DFT results

With r²SCAN+SOC, we obtain for HfZrSn (space group Pnma) (remark: doubtful: it includes the strain energy of another functional's geometry) an energy of formation of -0.45 eV/atom.

Calculations on Y3IrNi2Al3 (space group P-62m) with SevenNet-0 (machine-learned potential) yield an energy of formation of -0.72 eV/atom.